Calculated properties

Compound, System, Theory, Remark, O 1s core-level shift (CLS) referenced to the same atom in the defect-free cell [eV]
amorphous HfO2 between W(110) electrodes with 6.2 more O per nm², O atom (bonded to 4 Hf at 2.11 to 2.32 Å; 2.5 Å from the defect's centre; 3.5 Å into the amorphous HfO2 from the electrode's outer plane) at H on O's site (1.3 Å outside the electrode's outer plane) in a stack, r2SCAN ΔSCF, "atoms' shifts narrowly missed their lab check; one small model of the interface; the stack has a lower, rebuilt form", 0.09